Computed values

ErBi<sub>2</sub>O<sub>4</sub>I in P4/mmm, No. 123 by PBE → E<sub>f</sub> -1.91 eV per atom
zinc iron sulfide ZnFeS<sub>2</sub> in P3m1, No. 156 by r²SCAN → E<sub>f</sub> -0.71 eV per atom